Simulation summary

## orthorhombic K3RbSeTe4 (space group No. 46)
SCAN results
remark: doubtful: it includes the strain energy of another functional's geometry
energy relative to the R3m ordering: -0.893 meV per atom

## tetragonal ordered CdSe0.5Te0.5 (space group No. 115)
revTPSS results
remark: doubtful: it includes the strain energy of another functional's geometry
energy relative to the R3m ordering: -3.642 meV per atom

## monoclinic TaSSe (space group No. 5)
MACE-MPA-0 (machine-learned potential) results
remark: doubtful: it includes the strain energy of another functional's geometry
energy relative to the R3m ordering: -3.679 meV per atom

## rhombohedral Sc4In3N7 (space group No. 166), R-3m configuration, 14% heteroatomic pairs
WC results
energy relative to the R3m ordering: -6.959 meV per atom

## tetragonal ordered ZnS0.5Se0.5 (space group No. 115)
GGA-PBEsol results
remark: doubtful: it includes the strain energy of another functional's geometry
energy relative to the R3m ordering: -2.732 meV per atom

## rhombohedral Cs2ZnSeSO6 (space group No. 166), R-3m configuration, 100% heteroatomic pairs
PBE+D3(BJ) results
energy relative to the R3m ordering: 1.114 meV per atom

## Al2SbP (space group R3m), Pm order with 50% unlike pairs
GGA-PBEsol results
energy relative to the R3m ordering: 0.000 meV per atom

## monoclinic B2NP (space group No. 8)
r²SCAN results
remark: doubtful: it includes the strain energy of another functional's geometry
energy relative to the R3m ordering: -14.58 meV per atom

## CaMgOS (space group Pm), Pm order with 67% unlike pairs
BLYP results
remark: doubtful: the cells may differ in a second way, such as a distortion that only some of them made, so their differences needn't come from the stated change
energy relative to the R3m ordering: -39.10 meV per atom

## orthorhombic ordered Ga0.5Al0.5As (space group No. 46)
GFN1-xTB (tight binding) results
energy relative to the R3m ordering: -2.460 meV per atom

## cubic ordered Cd0.5Hg0.5S (space group No. 216)
AM05 results
energy relative to the R3m ordering: 0.672 meV per atom

## tetragonal ordered InP0.5As0.5 (space group No. 115)
GFN1-xTB (tight binding) results
energy relative to the R3m ordering: -4.387 meV per atom

## CuPt-ordered Ga2AsSb (space group R3m), Pm order with 50% unlike pairs
revPBE+D3(BJ) results
remark: doubtful: it includes the strain energy of another functional's geometry
energy relative to the R3m ordering: -0.103 meV per atom

## rhombohedral Al2NP (space group No. 160), Pm configuration, 50% heteroatomic pairs
MACE-MPA-0 (machine-learned potential) results
energy relative to the R3m ordering: 0.000 meV per atom

## cubic Al2CO (space group No. 216)
HSEsol results
remark: doubtful: it includes the strain energy of another functional's geometry
energy relative to the R3m ordering: 8.607 meV per atom

## monoclinic SbAs (space group No. 11)
GGA-PBE results
remark: doubtful: it includes the strain energy of another functional's geometry
energy relative to the R3m ordering: 61.91 meV per atom